In2YBa (#123), neutral Y_In, cell size N_atoms = 32 | r²SCAN+SOC | electronic density of states near the Fermi level (within about 0.4 eV): 0.716 states/eV per atom
PtCo2 (#141), (001) facet, 5.5 Å thick film | MEAM (force field) | surface energy γ: 2.51 J/m2
MnS (#36), Cl_S, substitution level 1/16 | PBEsol | substitutional energy: 0.86 eV
TlCaBr3 (#11) | r2SCAN | directional harmonic mean hole mass ⟨1/m_h*⟩⁻¹: 0.985 m_e
MnBiSe2Br (Pnma), (001) surface, 12.7 Å film | r²SCAN+rVV10 (remark: not the ground state) | largest single-site spin moment (m_max): 4.561 Bohr magnetons
Ti2Si3 (#69), Sc_Ti (11-fold site), substitution level 1/12 | r²SCAN+SOC | electronic density of states near the Fermi level (within about 0.4 eV): 0.344 states/eV per atom
Sc2MgGeO6 (#146), neutral Mg_Sc (site 1 of 2), cell size N_atoms = 40 | mTASK | total magnetic moment per cell: 1 Bohr magnetons | largest single-site spin moment (m_max): 0.139 Bohr magnetons
Zn3NiZr2, (10-10) surface slab, roughly 9 angstroms thick, using the ordered phase's crystallographic axes, outermost zinc atoms replaced by mercury | r2SCAN | magnetic moment: 0.28 μ_B/atom